Within r2SCAN and r2SCAN+rVV10, As2P (C2/m) is found to have an electronic permittivity of 9.90, an ionic permittivity of 0.14, a refractive index of 3.15, a birefringence of 0.652, a reflectance below the gap of 0.268 and an electronic polarisability of 13.8 Å³ per formula unit.
BaVF<sub>6</sub> (P-1, No. 2) was studied in HSE06, where its electronic permittivity equals 2.51, its refractive index equals 1.58, its birefringence equals 0.044, its reflectance below the gap equals 0.051 and its electronic polarisability equals 8.87 Å³ per formula unit.
Within r2SCAN and r2SCAN+rVV10, GaSiTe3 (P-31m) is found to have an electronic permittivity of 13.3, an ionic permittivity of 9.15, a refractive index of 3.64, a birefringence of 0.894, a reflectance below the gap of 0.324 and an electronic polarisability of 28.0 Å³ per formula unit.
Within HSE06, Ba<sub>2</sub>YGaTe<sub>5</sub> (Cmc2<sub>1</sub>, No. 36) is found to have an electronic permittivity of 7.21, a refractive index of 2.69, a birefringence of 0.170, a reflectance below the gap of 0.209 and an electronic polarisability of 51.3 Å³ per formula unit.
Within r2SCAN and HSE06, Ca2V2O7(O2) (C2/c) is found to have an electronic permittivity of 2.95, an ionic permittivity of 4.39, a refractive index of 1.72, a birefringence of 0.132, a reflectance below the gap of 0.070 and an electronic polarisability of 18.4 Å³ per formula unit.
Ca<sub>5</sub>Ga<sub>2</sub>As<sub>6</sub> (Pbam, No. 55) was studied in r²SCAN, where its electronic permittivity equals 10.5, its ionic permittivity equals 7.48, its refractive index equals 3.23, its birefringence equals 0.230, its reflectance below the gap equals 0.278 and its electronic polarisability equals 56.3 Å³ per formula unit.
PbSnTe<sub>2</sub> (R3m, No. 160) was studied in HSE06, where its electronic permittivity equals 18.7, its refractive index equals 4.33, its birefringence equals 0.353, its reflectance below the gap equals 0.390 and its electronic polarisability equals 27.9 Å³ per formula unit. Experiment gives Pb0.50Sn0.50Te (alloy, NaCl type, Fm-3m) an electronic permittivity of 39.3 (4.5e+20 carriers per cm³, 300 K, p-type, Drude fit, infrared reflectivity).
Within r2SCAN and r2SCAN+rVV10, La<sub>3</sub>PSe<sub>6</sub> (Cmc2<sub>1</sub>, No. 36) is found to have an electronic permittivity of 6.87, an ionic permittivity of 6.58, a refractive index of 2.62, a birefringence of 0.052, a reflectance below the gap of 0.201 and an electronic polarisability of 47.7 Å³ per formula unit.
Within r2SCAN+U and HSE06, Sr<sub>2</sub>NiTeO<sub>6</sub> (Fm-3m, No. 225) (remark: has imaginary modes) is found to have an electronic permittivity of 3.78, a refractive index of 1.94, a birefringence of 0.000, a reflectance below the gap of 0.103, an electronic polarisability of 14.2 Å³ per formula unit and a highest polar longitudinal frequency of 783 cm-1.
Within r²SCAN, Sc<sub>2</sub>Se<sub>3</sub> (R-3, No. 148) is found to have an electronic permittivity of 8.32, an ionic permittivity of 12.2, a refractive index of 2.88, a birefringence of 0.113, a reflectance below the gap of 0.235 and an electronic polarisability of 20.9 Å³ per formula unit.
β-BiI was studied in r2SCAN and r2SCAN+rVV10, where its electronic permittivity equals 8.70, its ionic permittivity equals 8.14, its refractive index equals 2.95, its birefringence equals 0.633, its reflectance below the gap equals 0.244 and its electronic polarisability equals 13.9 Å³ per formula unit.
Within r2SCAN+U+rVV10 and HSE06, Bi<sub>2</sub>CoO<sub>3</sub>(SO<sub>4</sub>) (Pbcm, No. 57) is found to have an electronic permittivity of 3.92, an ionic permittivity of 12.2, a refractive index of 1.98, a birefringence of 0.124, a reflectance below the gap of 0.108 and an electronic polarisability of 17.6 Å³ per formula unit.
Within r²SCAN, BaPd(PO<sub>4</sub>)<sub>2</sub> (C2/m, No. 12) is found to have an electronic permittivity of 4.14, an ionic permittivity of 5.78, a refractive index of 2.04, a birefringence of 0.236, a reflectance below the gap of 0.116 and an electronic polarisability of 19.7 Å³ per formula unit.
MoTe<sub>4</sub>Br (P-1, No. 2) was studied in HSE06, where its electronic permittivity equals 9.74, its refractive index equals 3.12, its birefringence equals 0.663, its reflectance below the gap equals 0.265 and its electronic polarisability equals 32.6 Å³ per formula unit.
Within HSE06, Ca<sub>3</sub>Gd<sub>4</sub>O<sub>9</sub> (R3, No. 146) is found to have an electronic permittivity of 3.57, a refractive index of 1.89, a birefringence of 0.005, a reflectance below the gap of 0.095 and an electronic polarisability of 27.6 Å³ per formula unit.
Within HSE06, SrLaSbTe (R3m, No. 160) is found to have an electronic permittivity of 8.81, a refractive index of 2.97, a birefringence of 0.208, a reflectance below the gap of 0.246 and an electronic polarisability of 25.0 Å³ per formula unit.